Calculated properties

Crystal & Case & Functional & Remark & Result \\
\hline
protolysis reaction TaBr$_5$(g) + (CH$_3$)$_3$CNH$_2$(g) → Ta((CH$_3$)$_3$CNH)Br$_4$(g) + HBr(g) & - & ωB97X-D3(BJ) & - & bond length r(Ta–Br) (reactant 1, reacting bond) 2.46 Å; Mayer bond index for the Ta-Br bond that reacts in the first reactant 1.15; q$_{Hirshfeld}$(Ta) in the first reactant 0.48 e; length of the reacting H–N bond in the second reactant 1.02 Å; Mayer bond order of the reacting H-N bond in the second reactant 0.99 \\
reactant-side complex (gas-phase protolysis, Ta(NH$_2$)$_2$Br$_3$ + NH$_3$ → Ta(NH$_2$)$_3$Br$_2$ + HBr) & in the singlet electronic state & ωB97X-D3(BJ) & - & Ta–Br distance (bond broken in the reaction) 2.52 Å; MBO of the Ta–Br bond that breaks in the reaction 0.97; H–N distance (bond broken in the reaction) 1.02 Å; MBO of the H–N bond that breaks in the reaction 0.96; tantalum–nitrogen distance for the bond that the reaction forms 2.35 Å; tantalum-nitrogen bond order from Mayer analysis for the bond that the reaction forms 0.43 \\
TaBr$_5$ + GeH$_2$ → Ta(GeH$_2$Br)Br$_4$ (insertion, gas phase) & - & ωB97X-D3(BJ) & the bond is only partly broken in the product & r(Ta···Br) in the product (cleaved bond) 2.79 Å; Mayer bond order between the formerly bonded Ta and Br atoms in the product 0.49; Ta-Ge distance in the product (new bond) 2.61 Å; Ta–Ge Mayer bond order in the product (new bond) 0.85; Ge-Br distance in the product (new bond) 2.40 Å; Ge–Br Mayer bond order in the product (new bond) 0.75 \\